Zr₅Ta₃C₄ (Cm) / DFT (r2SCAN) / mean distance from Ta to its 3 nearest neighbours 2.164 Å / mean distance from Zr to its 3 nearest neighbours 2.307 Å